{"formula": "amorphous InGaZnO4 (cooled at 3 K/ps)", "case": "O atom (bonded to 2 In and 1 Zn at 1.89 to 2.04 Å), defect-free, quenched sample 1", "xc": "r2SCAN with semicore states", "remark": "such values missed their lab check; a learned potential made the glass", "¹⁷O C_Q [MHz]": 5.72}